DFT results

- Ir<sub>3</sub>PtCu<sub>2</sub>B<sub>3</sub> in No. 38: r2SCAN worst-axis ρ<sub>0λ</sub> 30.8 ×10⁻¹⁶ Ω m²
- Ca<sub>3</sub>Pt<sub>4</sub>Ge<sub>4</sub> in No. 71: r2SCAN worst-axis ρ<sub>0λ</sub> 26.3 ×10⁻¹⁶ Ω m²
- Mg<sub>2</sub>Rh<sub>2</sub>Ga<sub>3</sub> in No. 12: r2SCAN worst-axis ρ<sub>0λ</sub> 25.7 ×10⁻¹⁶ Ω m²
- Y<sub>5</sub>HfP<sub>6</sub> in No. 12: r2SCAN worst-axis ρ<sub>0λ</sub> 35.5 ×10⁻¹⁶ Ω m²
- Ba2Zn3In4Sn in P-4m2: r2SCAN worst-axis ρ<sub>0λ</sub> 42.7 ×10⁻¹⁶ Ω m²
- Mg<sub>3</sub>IrCu<sub>2</sub> in No. 164: r2SCAN worst-axis ρ<sub>0λ</sub> 15.2 ×10⁻¹⁶ Ω m²
- SrFeZr<sub>2</sub>N<sub>4</sub> in No. 63: r2SCAN worst-axis ρ<sub>0λ</sub> 70.2 ×10⁻¹⁶ Ω m²
- Ba6SbTe2I3 in C2/m: r2SCAN+rVV10 worst-axis ρ<sub>0λ</sub> 36.9 ×10⁻¹⁶ Ω m²